Compound  Symmetry  Case  Method  Azimuthally averaged tensile surface stress [N/m]
ZnPtSr  #62  (101) surface, top layer Sr, then SrPt  r2SCAN meta-GGA  0.8
Pd4Se  #114  (100) surface, top layer half a plane of Se, then Pd  r2SCAN meta-GGA  1.3
SnPdU  #194  (11-20) surface, top layer SnPdU, then SnPdU  r2SCAN meta-GGA  2.1
barium metaniobate  #51  (100) surface, top layer half a plane of BaO, then O  r2SCAN meta-GGA  0.7
Heusler Ni2TiGa  Fm-3m  (111) surface, ending in half a plane of Ga over Ni  r2SCAN meta-GGA  1.8
MnTe2  Pnnm  (110) surface, ending in Te over Te and 2 Mn  r2SCAN meta-GGA  1.2
InIrDy  #189  (10-10) surface, top layer Dy, then Ir  r2SCAN meta-GGA  0.5
thallium nickelate  #62  (100) surface, top layer 2 O, then TlO  r2SCAN meta-GGA  2.0
Ni4Ca4Ge3  #63  (100) surface, top layer Ni4Ca4Ge3, then Ni4Ca4Ge3  r2SCAN meta-GGA  1.1
Au2Sr3  #148  (10-10) surface, top layer Sr2Au, then Au  r2SCAN meta-GGA  0.3
Co4Fe3Si  #139  (101) surface, top layer half a plane of Si, then Co  r2SCAN meta-GGA  2.2
iron mononitride  #216  (110) surface, top layer FeN, then FeN  r2SCAN meta-GGA  0.6
hcp elemental ruthenium  #194  (0001) surface, top layer Ru, then Ru  r2SCAN meta-GGA  3.7
beta-AuTi3  #223  (110) surface, top layer half a plane of Au, then Ti  r2SCAN meta-GGA  1.9
GaCa  #63  (010) surface, top layer Ca, then Ga  r2SCAN meta-GGA  0.9
Sc4Se3S2  #12  (101) surface, top layer Sc4Se3S2, then Sc4Se3S2  r2SCAN meta-GGA  0.9
Mg3Pd4In  I4/mmm  (001) surface, ending in half a plane of MgIn over 2 Pd  r2SCAN meta-GGA  1.9
Ti2OF5  I4/mmm  (112) surface, ending in half a plane of Ti2F2 over OF3  r2SCAN meta-GGA  1.0
GeVTe6  #12  (20-1) surface, top layer Te, then Te and Te  r2SCAN+rVV10  0.1
Nb6InSb  Pm-3  (110) surface, ending in half a plane of InSb over 2 Nb  r2SCAN meta-GGA  2.9
TiCr2S4  #12  (20-1) surface, top layer S, then Cr  r2SCAN meta-GGA  0.9
VMnCa2O6  #11  (12-1) surface, top layer 2 O, then O  r2SCAN+U  0.3
AuNdSb  #194  (0001) surface, top layer half a plane of Nd, then Sb  r2SCAN meta-GGA  0.0
AuMg2  #62  (100) surface, top layer Mg, then Mg  r2SCAN meta-GGA  0.9
CaMoO3  Pnma  (001) surface, ending in 2 O over O  r2SCAN meta-GGA  2.1
Cu3Bi2O8  #14  (001) surface, top layer half a plane of Cu2O4, then BiO2  r2SCAN meta-GGA  0.6
AlRu6Si5  #71  (001) surface, top layer Ru2Si2, then Ru2AlSi  r2SCAN meta-GGA  4.5
AlPdNi4P  #123  (100) surface, top layer half a plane of Ni2Al, then Ni2PdP  r2SCAN meta-GGA  1.1
La3B2N4  Immm  (100) surface, ending in La3B2N4 over La3B2N4  r2SCAN meta-GGA  0.3
Tl2Ba  #194  (10-12) surface, top layer Tl, then Tl and 2 Ba  r2SCAN meta-GGA  0.4
Al10Au5Gd2Si2  #139  (105) surface, top layer Gd, then Al  r2SCAN meta-GGA  0.6
YScSb  P4/nmm  (100) surface, ending in YScSb over YScSb  r2SCAN meta-GGA  1.5